Simulation summary

[DFT-r2SCAN] ferroelectric orthorhombic hafnium oxide, lanthanum atom occupying a hafnium lattice site next to a scandium atom occupying a hafnium lattice site (La(Hf)–Sc(Hf)): binding energy of the complex (energy cost of separating the pair) for La(Hf)⁻ + Sc(Hf)⁻ ⇌ (La(Hf)-Sc(Hf))²⁻ = -0.11 eV